Computed values

AlN(0001), with NH2 on three in four of the top Al atoms and NH3 on the rest, carrying the product of Ru(PhEt)(Et-chd) → Ru(PhEt)* + Et-chd, reaction Ru(PhEt)* + H2 → Ru(H2)* + PhEt (with the co-reactant's H-H bond parted), 1.00 nm² cell by HSE06-D3(BJ)//r²SCAN+rVV10 (remark: not checked against measurements; a higher saddle may lie on the way; a lower path may exist; includes a rearrangement of the surface; the polar slab has an unscreened field; the precursor's own reaction is doubtful) → activation barrier from the adsorbed state 0.84 eV
amorphous HfO2 with 6.7 OH per nm², reaction O-H* + GaCl3 → O-GaCl2* + HCl, 1.19 nm² cell by ωB97M-V//r²SCAN+rVV10 (remark: r2SCAN+rVV10 missed its lab check on barriers; a lower path may exist; includes a surface proton's move; one patch of a glass that a learned potential made; the products lie above the transition state; the saddle covers only an earlier part of the step) → activation barrier from the adsorbed state 1.16 eV
noncrystalline SiO$_{2}$ with a surface Si-CH$_{3}$ concentration of 4.1 per nm², reaction Hf(NEtMe)4 → Hf(NEtMe)3* + NEtMe* (opening one of the surface's Si-O bonds; Hf(NEtMe)4 = tetrakis(ethylmethylamido)hafnium), 1.45 nm² cell by rev-vdW-DF2//r²SCAN+rVV10 (remark: r2SCAN+rVV10 missed its lab check on barriers; a lower path may exist; may include the release of crowding strain; one patch of a glass that a learned potential made; the saddle covers only part of the step; the slab may have a lower form) → activation barrier from the adsorbed state 1.69 eV, transition-state level, with the zero of energy at the separated reactants 0.91 eV
pristine (100) surface of TiN, reaction Hf(OtBu)4 → C16H35HfO4* + H* (by C-H scission, with the H going to the surface's N; Hf(OtBu)4 = tetrakis(tert-butoxo)hafnium), 1.78 nm² cell by rev-vdW-DF2//r²SCAN+rVV10 (remark: r2SCAN+rVV10 missed its lab check on barriers) → activation barrier from the adsorbed state 1.33 eV, transition-state level, with the zero of energy at the separated reactants -1.60 eV
clean ruthenium (0001) surface, reaction TiBr4 → TiBr4* (between the inhibitors) at a full inhibitor layer of butanethiol (bound by BuSH → C4H9S* + ½ H2; 5.7 per nm²), less one molecule per cell,, 1.57 nm² cell by rev-vdW-DF2//r²SCAN+rVV10 (remark: not checked against measurements; the adsorbed precursor is ionized, so this holds only at about one per cell; the inhibitors move aside, over an unknown barrier; the top may be a constrained point on the way into the layer) → activation barrier from the adsorbed state 1.31 eV
clean tungsten (110) surface, reaction SiMe2(tBu)(NMe2) → SiMe2(tBu)* + NMe2* (SiMe2(tBu)(NMe2) = (tert-butyl)(dimethylamino)dimethylsilane), 1.13 nm² cell by r²SCAN+rVV10 (remark: this method missed its lab check on barriers) → activation barrier from the adsorbed state 0.74 eV, transition-state level, with the zero of energy at the separated reactants -0.51 eV
clean copper (110) surface, reaction RuO4 → RuO3* + O*, 1.08 nm² cell by optB88-vdW//r²SCAN+rVV10 (remark: r2SCAN+rVV10 missed its lab check on barriers) → activation barrier from the adsorbed state 0.44 eV, transition-state level, with the zero of energy at the separated reactants -3.07 eV
disordered RuO2 layer on Ru(0001), with 3.8 OH per nm² (a model of ruthenium's native oxide), carrying the product of O-H* + MoOF4 → O-MoOF3* + HF, reaction MoOF3* + H2 → MoHF3(OH)*, 1.57 nm² cell by optB88-vdW//r²SCAN+rVV10 (remark: not checked against measurements; its electronic state is in doubt; one patch of a glass that a learned potential made) → activation barrier from the adsorbed state 1.99 eV, transition-state level, with the zero of energy at the separated reactants 1.87 eV, reaction energy before product desorption, relative to the separated reactants 1.02 eV
bare C54-TiSi2(001), reaction C6H6N* + H2O → aniline + OH* at a full inhibitor layer of aniline (bound by aniline → C6H6N* + H*; 4.5 per nm²), 1.57 nm² cell by RPBE//r²SCAN+rVV10 (remark: r2SCAN+rVV10 missed its lab check on layers' densities and losses; a higher saddle may lie on the way; a lower path may exist; the saddle may be that of another motion; the slab has a lower form) → activation barrier from the adsorbed state 0.84 eV, transition-state level, with the zero of energy at the separated reactants 0.81 eV
Si(100)-(2×1), with one H on each dimer atom, carrying the product of Mo(cht)(CO)3 → Mo(cht)(CO)2* + CO, reaction Mo(cht)(CO)2* + H2 → Mo(cht)(CO)(H2)* + CO, 1.18 nm² cell by HSE06-D3(BJ)//r²SCAN+rVV10 (remark: not checked against measurements; the saddle may be that of another motion) → activation barrier from the adsorbed state 1.87 eV, transition-state level, with the zero of energy at the separated reactants 1.80 eV
amorphous MoO3 with 4.1 OH per nm² (a model of molybdenum's native oxide), carrying the product of O-H* + Ru(EtCp)(dmpd) → O-Ru(EtCp)* + Hdmpd, reaction Ru(EtCp)* + H2 → RuH(EtCp)* + H* (with that H on an atom that held the fragment), 1.46 nm² cell by optB88-vdW//r²SCAN+rVV10 (remark: not checked against measurements; from a constrained structure, not a true saddle; one patch of a glass that a learned potential made; the precursor's own reaction is doubtful) → activation barrier from the adsorbed state 0.70 eV, transition-state level, with the zero of energy at the separated reactants 0.56 eV
bare NiAl(110), reaction MoO2Cl2 → MoO2Cl2* (between the inhibitors) at a full inhibitor layer of butanethiol (bound by BuSH → C4H9S* + ½ H2; 6.5 per nm²), less one molecule per cell,, 0.92 nm² cell by optB88-vdW//r²SCAN+rVV10 (remark: not checked against measurements; the adsorbed precursor is ionized, so this holds only at about one per cell; the reference layer relaxed to a lower form; the top may be a constrained point on the way into the layer) → activation barrier from the adsorbed state 0.85 eV
amorphous Al$_{2}$O$_{3}$ with 7.2 OH/nm², reaction O-H* + Ru(acac)2(CO)2 → O-Ru(acac)(CO)2* + Hacac (Ru(acac)2(CO)2 = bis(acetylacetonato)dicarbonylruthenium), 2.22 nm² cell by optB88-vdW//r²SCAN+rVV10 (remark: r2SCAN+rVV10 missed its lab check on barriers; one patch of a glass that a learned potential made; the slab has a lower form) → activation barrier from the adsorbed state 1.75 eV, transition-state level, with the zero of energy at the separated reactants 0.09 eV
hydroxylated monoclinic ZrO2(-111), with 4.5 bridging OH per nm², reaction MoO2(acac)2 → MoO2(acac)* + acac* (MoO2(acac)2 = bis(acetylacetonato)dioxomolybdenum), 1.33 nm² cell by ωB97M-V//r²SCAN+rVV10 (remark: r2SCAN+rVV10 missed its lab check on barriers; a lower path may exist; includes a rearrangement of the surface; the saddle may be that of another motion) → activation barrier from the adsorbed state 0.95 eV
H-terminated Si$_{0.5}$Ge$_{0.5}$(100)-(2×1) (one H per dimer atom), reaction Si-H* + MoOCl4 → Si-Cl* + MoHOCl3, 1.22 nm² cell by HSE06-D3(BJ)//r²SCAN+rVV10 (remark: r2SCAN+rVV10 missed its lab check on barriers; a higher saddle may lie on the way; a lower path may exist; an electron probably moves on adsorption; its electronic state is in doubt; one random arrangement of the alloy) → activation barrier from the adsorbed state 0.59 eV
clean molybdenum (110) surface, reaction [C4H9S]* + Ta(NtBu)(NMe2)3 → NMe2* + [C4H9S]Ta(NtBu)(NMe2)2 (Ta(NtBu)(NMe2)3 = (tert-butylimido)tris(dimethylamido)tantalum) at a full inhibitor layer of butanethiol (bound by BuSH → C4H9S* + ½ H2; 5.9 per nm²), less one molecule per cell,, 1.54 nm² cell by r²SCAN+rVV10 (remark: not checked against measurements; a structure isn't fully relaxed; a surface atom is drawn up, over an unknown barrier; from a constrained structure, not a true saddle; its electronic state is in doubt) → activation barrier from the adsorbed state 6.62 eV